First-principles data

[HSE06] CSi7 [Pm] (remark: without LO-TO splitting): highest Γ-point phonon frequency = 720 cm^-1
[optPBE-vdW] AlS4W [Cmmm], +3.6% shear strain between [100] and [001] (remark: without LO-TO splitting): highest Γ-point phonon frequency = 432 cm^-1
[PET-OMat-S+D3(BJ) (machine-learned potential)] AlAuS2 [Pccm] (remark: without LO-TO splitting): highest Γ-point phonon frequency = 503 cm^-1
[r2SCAN] ordered CuIn0.5Ga0.5Se2 [I-4], -1% uniaxial strain along [110] (remark: without LO-TO splitting): highest Γ-point phonon frequency = 234 cm^-1
[PBEsol] Ir5Pt3 [P4/mmm], at 2.5 GPa (remark: without LO-TO splitting): highest Γ-point phonon frequency = 204 cm^-1
[PBEsol] Ag3Na3Sb2 [R-3m] (remark: without LO-TO splitting): highest Γ-point phonon frequency = 224 cm^-1
[PBEsol] CdCl2F2Rb2 [I4/mmm], at 3 GPa (remark: without LO-TO splitting): highest Γ-point phonon frequency = 375 cm^-1
[r2SCAN] Al6N2P3As [P3m1] (remark: without LO-TO splitting): highest Γ-point phonon frequency = 744 cm^-1
[HSE06] GaY3Zn2 [P4/mmm] (remark: without LO-TO splitting): highest Γ-point phonon frequency = 161 cm^-1
[PBEsol] YCuRh2C [P4/mmm] (remark: without LO-TO splitting): highest Γ-point phonon frequency = 498 cm^-1
[PBEsol] V4WZr [F-43m], at 6 GPa (remark: without LO-TO splitting): highest Γ-point phonon frequency = 374 cm^-1
[PET-MAD-S 1.6 (machine-learned potential)] Nb2Pd [Fmmm], -1% biaxial strain in the (100) plane (remark: without LO-TO splitting): highest Γ-point phonon frequency = 225 cm^-1